We ran PBEsol+D3(BJ) on tetragonal Cs$_{2}$RbTlCl$_{4}$ [#139] (under uniaxial strain of +2% in the [001] direction) and found that its energy relative to the unstrained structure is 1.910 meV per atom and its uniaxial stress σ (positive in tension) is 0.831 GPa.
We ran DFT-PBEsol on tetragonal In$_{2}$SnS [#122] (under uniaxial strain of +1.5% in the [110] direction) and found that its energy relative to the unstrained structure is 0.990 meV per atom and its uniaxial stress σ (positive in tension) is 0.693 GPa.
We ran GFN1-xTB (tight binding) on brookite TiO2 [Pbca] (-0.8% uniaxial strain along [001]) and found that its energy relative to the unstrained structure is 0.403 meV per atom and its uniaxial stress σ (positive in tension) is -1.565 GPa.
We ran MACE-MPA-0+D3(BJ) (machine-learned potential) on trigonal InSiTe$_{3}$ [#162] (under uniaxial strain of -1.6% in the [1-100] direction) and found that its energy relative to the unstrained structure is 1.372 meV per atom and its uniaxial stress σ (positive in tension) is -0.897 GPa.
We ran Hartree-Fock on γ-Ge3N4 [Fd-3m] (-2% uniaxial strain along [001]) and found that its energy relative to the unstrained structure is 4.659 meV per atom and its uniaxial stress σ (positive in tension) is -7.752 GPa.
We ran DFT (r2SCAN) on Be2Al2Si2P5N [P1] (-1.2% uniaxial strain along [100]) and found that its energy relative to the unstrained structure is 1.314 meV per atom and its uniaxial stress σ (positive in tension) is -2.204 GPa.
When orthorhombic InAl$_{2}$N$_{3}$ [#44] (+1% biaxial strain in (010), no Poisson relaxation) is calculated with vdW-DF-cx, the energy relative to the unstrained structure is 2.933 meV per atom and the average in-plane normal stress (+ tensile, − compressive) is 4.022 GPa.
We ran r2SCAN+D4+SOC on orthorhombic BaAl$_{2}$Se$_{2}$Te$_{2}$ [#66] (under uniaxial strain of +1% in the [100] direction) and found that its energy relative to the unstrained structure is 0.668 meV per atom and its uniaxial stress σ (positive in tension) is 0.660 GPa.
When wurtzite ZnSe (+2% (11-20) biaxial strain) is calculated with Stillinger-Weber (force field), the energy relative to the unstrained structure is 5.957 meV per atom and the average in-plane normal stress (+ tensile, − compressive) is 2.101 GPa.
We ran PET-OMat-S (machine-learned potential) on rhombohedral RbScTe$_{2}$ [#166] (under uniaxial strain of +1% in the [1-100] direction) and found that its energy relative to the unstrained structure is 0.436 meV per atom and its uniaxial stress σ (positive in tension) is 0.408 GPa.
We ran DFT (r2SCAN) on wolframite-type InVO$_{4}$ (-1.5% (100) biaxial strain) and found that its energy relative to the unstrained structure is 4.058 meV per atom and its average in-plane normal stress (+ tensile, − compressive) is -3.994 GPa.
We ran DFT-PBEsol on trigonal LiRhS$_{2}$ [#164] (strained +1.5% in shear between [0001] and [1-100]) and found that its energy relative to the unstrained structure is 0.346 meV per atom and its shear stress is 0.481 GPa.